Simulation summary

B2GP-PLYP-D3(BJ)//ωB97X-D3(BJ) gives gaseous ReO(NH2) (name: amidooxorhenium) (remark: the singlet is spin-contaminated, so the true gap is probably about twice this) a triplet-to-singlet electronic energy change of 0.29 eV.
r2SCAN-D4//ωB97X-D3(BJ) predicts that gaseous Ni(OH)2 (name: dihydroxonickel) (remark: the singlet is spin-contaminated, so the true gap is probably about twice this) has a triplet-to-singlet electronic energy change of 0.47 eV.
B2GP-PLYP-D3(BJ)//ωB97X-D3(BJ) gives gaseous NiCp(OH) (name: (cyclopentadienyl)(hydroxo)nickel) (remark: the singlet is spin-contaminated, so the true gap is probably about twice this) a triplet-to-singlet electronic energy change of 0.53 eV.
B2GP-PLYP-D3(BJ)//ωB97X-D3(BJ) gives gaseous NiOBr⁻ (triplet, anion of: bromooxonickel) (remark: the singlet is spin-contaminated, so the true gap is probably about twice this) a triplet-to-singlet electronic energy change of 0.39 eV.